With r2SCAN molecular dynamics, we obtain for one impact of a neutral 25 eV Br atom on amorphous Si₃N₄ bearing fluorine and NH in a rearranged geometry (normal incidence aimed 1.77 Å from H and 1.30 Å from N, the first 0.7 Å above the top and the second at the top, slab at 0 K) (remark: one trajectory, not a mean; a learned potential made the glass) a greatest depth of the Br (below the host's highest atom, negative above it) of 0.84 Å, a closest approach of the projectile to any F atom of 2.71 Å, a closest approach of the projectile to any H atom of 1.99 Å, a closest approach of the projectile to any N atom of 1.86 Å, a closest approach of the projectile to any Si atom of 1.77 Å and a greatest recoil energy of any of the slab's Si atoms of 5.03 eV.